hexagonal lanthanum sesquioxide, Co at the La position (CoLa) by r²SCAN -> nearest-neighbour distance dNN of Co (neighbour: O), charge 0 1.81 Å, Co off-site displacement, q = 0 0.76 Å, nearest-neighbour distance dNN of Co (neighbour: O), charge -1 1.96 Å, Co off-site displacement, q = -1 0.82 Å, nearest-neighbour distance dNN of Co (neighbour: O), charge -2 1.88 Å, Co off-site displacement, q = -2 1.06 Å